DFT results

compound & symmetry & system & method & remark & result \\
\hline
monoclinic SrCa$_5$S$_6$ & C2/m, monoclinic & $\mathrm{V_{Ca}}$, 4g site at (0, 0.33, 0) & r²SCAN with HSE06 band edges & - & E(+2/-1) - E$_{VBM}$ 0.65 eV; E$_{CBM}$ - E(+2/-1) 2.78 eV; E(-1/-2) - E$_{VBM}$ 0.85 eV; E$_{CBM}$ - E(-1/-2) 2.58 eV \\
PtTeSe4 & C2/m & As on Se's site, site 4i at 0.38 0 0.09 & r²SCAN+rVV10 with HSE06 band edges & - & E(0/-1) - E$_{VBM}$ 0.01 eV; E$_{CBM}$ - E(0/-1) 0.42 eV \\
orthorhombic CrO$_3$ & Ama2, orthorhombic & $\mathrm{P_{Cr}}$ & DFT-HSE06 & - & E(+3/+2) - E$_{VBM}$ 0.46 eV; E$_{CBM}$ - E(+3/+2) 2.95 eV; E(+1/0) - E$_{VBM}$ 1.38 eV; E$_{CBM}$ - E(+1/0) 2.04 eV; E(0/-1) - E$_{VBM}$ 2.40 eV; E$_{CBM}$ - E(0/-1) 1.01 eV \\
baddeleyite-type HfO$_2$ & - & $\mathrm{W_{Hf}}$-$\mathrm{Sr_{Hf}}$ & PBE0 & the host may rearrange around Sr_Hf–W_Hf(+2) & E(+2/0) - E$_{VBM}$ 1.17 eV \\
corundum (Al$_2$O$_3$) & - & $\mathrm{V_{Al}}$-$\mathrm{N_{O}}$ & PBE0 & N_O–v_Al(-4) may not be converged; N_O–v_Al can rearrange into a lower defect & E(-3/-4) - E$_{VBM}$ 4.73 eV \\
wurtzite BeO & P6$_3$mc, hexagonal & substitutional vanadium impurity at the beryllium site & r²SCAN with HSE06 band edges & - & E(+3/+2) - E$_{VBM}$ 1.08 eV; E$_{CBM}$ - E(+3/+2) 8.49 eV; E(+2/+1) - E$_{VBM}$ 2.27 eV; E$_{CBM}$ - E(+2/+1) 7.31 eV; E(+1/0) - E$_{VBM}$ 5.39 eV; E$_{CBM}$ - E(+1/0) 4.19 eV \\
cubic antiperovskite Ca3GeO & Pm-3m & O on Ge's site & r²SCAN with HSE06 band edges & further charges may be stable & E(+1/0) - E$_{VBM}$ 0.23 eV; E$_{CBM}$ - E(+1/0) 0.25 eV \\
monoclinic BaBi$_2$O$_4$ & C2/m, monoclinic & $\mathrm{Bi_{i}}$ & r²SCAN+rVV10 with HSE06 band edges & further charges may be stable & E(+3/+1) - E$_{VBM}$ 2.18 eV; E$_{CBM}$ - E(+3/+1) 1.54 eV \\
monoclinic SrGa$_2$Ge$_2$O$_8$ & P2$_1$/c, monoclinic & $\mathrm{V_{O}}$, Wyckoff 4e, x = 0.02, y = 0.08, z = 0.31 & DFT-HSE06 & further charges may be stable & E(+2/0) - E$_{VBM}$ 2.37 eV; E$_{CBM}$ - E(+2/0) 2.78 eV \\
orthorhombic perovskite LaYO$_3$ & - & $\mathrm{La_{i}}$ & DFT-HSE06 & - & E(+3/+2) - E$_{VBM}$ 4.16 eV; E$_{CBM}$ - E(+3/+2) 2.18 eV; E(0/-1) - E$_{VBM}$ 4.61 eV; E$_{CBM}$ - E(0/-1) 1.72 eV; E(-1/-3) - E$_{VBM}$ 5.21 eV; E$_{CBM}$ - E(-1/-3) 1.12 eV \\
rhombohedral InAlAs$_2$ & R3m, rhombohedral & $\mathrm{As_{In}}$ & DD-RSH-CAM & - & E(+2/+1) - E$_{VBM}$ 0.46 eV; E$_{CBM}$ - E(+2/+1) 1.06 eV; E(+1/0) - E$_{VBM}$ 0.84 eV; E$_{CBM}$ - E(+1/0) 0.69 eV \\
tetragonal MgZnSe$_2$ & P$\bar{4}$m2, tetragonal & $\mathrm{Zn_{Se}}$ & DD-RSH-CAM & further charges may be stable & E(0/-1) - E$_{VBM}$ 3.44 eV; E$_{CBM}$ - E(0/-1) 0.29 eV \\
ZrO2 & P42/nmc & interstitial Pd & DD-RSH-CAM & further charges may be stable & E(+4/+2) - E$_{VBM}$ 2.46 eV; E$_{CBM}$ - E(+4/+2) 4.19 eV; E(+2/+1) - E$_{VBM}$ 3.42 eV; E$_{CBM}$ - E(+2/+1) 3.24 eV; E(+1/0) - E$_{VBM}$ 3.92 eV; E$_{CBM}$ - E(+1/0) 2.74 eV \\
triclinic C$_{15}$H$_{18}$N$_2$O$_2$S & P$\bar{1}$, triclinic & $\mathrm{V_{C}}$, 2i site at (0.37, 0.86, 0.6) & r²SCAN+rVV10 with HSE06 band edges & - & E(+1/0) - E$_{VBM}$ 0.04 eV; E$_{CBM}$ - E(+1/0) 3.90 eV \\
Cd2ZnS3 & Imm2 & Zn vacancy & r²SCAN with HSE06 band edges & further charges may be stable & E(-1/-2) - E$_{VBM}$ 1.18 eV; E$_{CBM}$ - E(-1/-2) 1.19 eV \\
monoclinic Cu$_2$InGaTe$_2$Se$_2$ & C2, monoclinic & $\mathrm{F_{Te}}$ & r²SCAN+rVV10 with HSE06 band edges & - & E(+1/-1) - E$_{VBM}$ 0.37 eV; E$_{CBM}$ - E(+1/-1) 0.60 eV \\
monoclinic Ca$_3$Ga$_2$P$_4$ & C2/c, monoclinic & $\mathrm{Ga_{P}}$, frac. coords [0.11, 0.33, 0.48], Wyckoff symbol 8f & r²SCAN with HSE06 band edges & - & E(+2/+1) - E$_{VBM}$ 0.00 eV; E$_{CBM}$ - E(+2/+1) 1.68 eV; E(+1/0) - E$_{VBM}$ 0.21 eV; E$_{CBM}$ - E(+1/0) 1.47 eV; E(0/-1) - E$_{VBM}$ 0.47 eV; E$_{CBM}$ - E(0/-1) 1.21 eV \\
MgZnS2 & P-4m2 & Zn on S's site & DD-RSH-CAM & - & E(+4/+3) - E$_{VBM}$ 0.97 eV; E$_{CBM}$ - E(+4/+3) 3.75 eV; E(+3/+2) - E$_{VBM}$ 0.98 eV; E$_{CBM}$ - E(+3/+2) 3.73 eV; E(+2/+1) - E$_{VBM}$ 2.89 eV; E$_{CBM}$ - E(+2/+1) 1.82 eV \\
Sr(SCN)2 & C2/c & interstitial S & r²SCAN with HSE06 band edges & - & E(-1/-2) - E$_{VBM}$ 3.50 eV; E$_{CBM}$ - E(-1/-2) 1.51 eV \\
Cu2CdSiSeS3 & Cm & Pr on Cd's site & r²SCAN with HSE06 band edges & 4f levels left out & E(+1/0) - E$_{VBM}$ 2.06 eV; E$_{CBM}$ - E(+1/0) 0.03 eV \\
orthorhombic RuAsP & Pmn2$_1$, orthorhombic & $\mathrm{V_{P}}$ & r²SCAN with HSE06 band edges & - & E(-1/-2) - E$_{VBM}$ 0.95 eV; E$_{CBM}$ - E(-1/-2) 0.05 eV \\
Cd4OS3 & Pmn21 & F on O's site & DFT-HSE06 & - & E(+1/0) - E$_{VBM}$ 1.75 eV; E$_{CBM}$ - E(+1/0) 0.02 eV \\
cubic Nb$_3$Sb$_2$Te$_5$ & I$\bar{4}$3m, cubic & $\mathrm{V_{Te}}$, Wyck. 8c, x/a = 0.34, y/b = 0.34, z/c = 0.34 & r²SCAN with HSE06 band edges & - & E(+2/+1) - E$_{VBM}$ 0.22 eV; E$_{CBM}$ - E(+2/+1) 1.03 eV; E(+1/0) - E$_{VBM}$ 0.57 eV; E$_{CBM}$ - E(+1/0) 0.68 eV; E(0/-1) - E$_{VBM}$ 0.86 eV; E$_{CBM}$ - E(0/-1) 0.39 eV \\
monoclinic GaAl$_3$N$_4$ & Pm, monoclinic & $\mathrm{V_{Ga}}$ & DFT-HSE06 & - & E(+3/0) - E$_{VBM}$ 1.00 eV; E$_{CBM}$ - E(+3/0) 3.93 eV; E(0/-1) - E$_{VBM}$ 2.00 eV; E$_{CBM}$ - E(0/-1) 2.93 eV; E(-1/-2) - E$_{VBM}$ 2.38 eV; E$_{CBM}$ - E(-1/-2) 2.55 eV \\